Simulation summary

- CuBi (Pmma), +2% biaxial strain in the (001) plane: LDA (remark: doubtful) density of states within about 0.2 eV of the Fermi energy 0.361 states/eV per atom
- AgNiRhRu (Cmm2): r2SCAN density of states within about 0.2 eV of the Fermi energy 1.270 states/eV per atom, mean Fermi velocity ⟨v_F⟩ 2.982 10⁵ m/s
- Fe₂MnB₄ (Immm): PBEsol density of states within about 0.2 eV of the Fermi energy 0.676 states/eV per atom, degree of spin polarisation around E_F -26.89 %, highest spin magnetic moment among all atomic sites 1.400 Bohr magnetons, E_MCA (positive: easy axis, negative: easy plane) 0.033 meV/atom, volumetric magnetocrystalline anisotropy K_mc (positive for easy axis, negative for easy plane) 0.700 MJ/m³, m_L (most magnetic element) -0.012 Bohr magnetons
- MnVZr₂Ge₂ (P-4m2): MS-PBEl (remark: doubtful) density of states within about 0.2 eV of the Fermi energy 0.426 states/eV per atom, degree of spin polarisation around E_F 3.88 %, highest spin magnetic moment among all atomic sites 2.691 Bohr magnetons
- CuPt₅ (P4/mmm): SCAN density of states within about 0.2 eV of the Fermi energy 1.446 states/eV per atom
- Y2ZrN3 (P-3m1): HSEsol density of states within about 0.2 eV of the Fermi energy 0.155 states/eV per atom
- Bi₂Eu₂Yb₂O (I4/mmm), +4.5% equibiaxial strain in (001), other strain components zero: PBEsol (remark: doubtful: the average over energy may be far from the value at the Fermi level itself, and can even change the other way) density of states within about 0.2 eV of the Fermi energy 1.382 states/eV per atom
- CGeSi₃ (C2/m), under 8 GPa: PBEsol density of states within about 0.2 eV of the Fermi energy 0.138 states/eV per atom
- MnVBaP₂ (I-4m2): HSE06 (remark: doubtful) density of states within about 0.2 eV of the Fermi energy 0.165 states/eV per atom, degree of spin polarisation around E_F -99.14 %, highest spin magnetic moment among all atomic sites 3.789 Bohr magnetons
- AlCoMg₂ (P6₃/mmc), same cell size and shape as Mg₂PtAl: OFR2 density of states within about 0.2 eV of the Fermi energy 0.835 states/eV per atom
- Ta8Mo (I4/mmm): GAM density of states within about 0.2 eV of the Fermi energy 1.192 states/eV per atom
- Zr₂Se₃ (R-3): MS-B86bl density of states within about 0.2 eV of the Fermi energy 0.423 states/eV per atom
- CuCoRu₂W₄ (Amm2), -2% axial strain in the [001] direction: PBEsol density of states within about 0.2 eV of the Fermi energy 0.719 states/eV per atom, applied uniaxial stress (σ > 0 for tension) -6.037 GPa
- Zr2PdCu (P4/mmm): WC density of states within about 0.2 eV of the Fermi energy 1.073 states/eV per atom, mean Fermi velocity ⟨v_F⟩ 3.383 10⁵ m/s
- Hf₂O (P-3m1): LAK density of states within about 0.2 eV of the Fermi energy 0.210 states/eV per atom, mean Fermi velocity ⟨v_F⟩ 6.812 10⁵ m/s
- CoTa₈ (I4/mmm), -3% equibiaxial strain in (001), other strain components zero: PBEsol density of states within about 0.2 eV of the Fermi energy 0.759 states/eV per atom, E_strain 48.22 meV/atom, average in-plane normal stress (+ tensile, − compressive) -16.56 GPa
- TlMoCl₆ (Fm-3m): LAK density of states within about 0.2 eV of the Fermi energy 0.970 states/eV per atom, degree of spin polarisation around E_F 100 %, highest spin magnetic moment among all atomic sites 0.985 Bohr magnetons
- Ga₃Rh₂Mg₂ (C2/m): r2SCAN density of states within about 0.2 eV of the Fermi energy 0.327 states/eV per atom
- IrPt2Al4 (C2/m): PBEsol density of states within about 0.2 eV of the Fermi energy 0.337 states/eV per atom
- Cd₄Au₃ (I4/mmm), same cell size and shape as Au₃Ag₄: r2SCAN density of states within about 0.2 eV of the Fermi energy 0.241 states/eV per atom
- Cu₂HgBaP₂ (P-3m1): OFR2 density of states within about 0.2 eV of the Fermi energy 0.246 states/eV per atom
- Sn₂GaLu (P4/nmm): HSE06 density of states within about 0.2 eV of the Fermi energy 0.307 states/eV per atom
- Sn₂NbS₃Se₃ (R3): optB88-vdW density of states within about 0.2 eV of the Fermi energy 0.239 states/eV per atom
- BiIn₂Cu₃ (Amm2), under 5 GPa: r2SCAN density of states within about 0.2 eV of the Fermi energy 0.315 states/eV per atom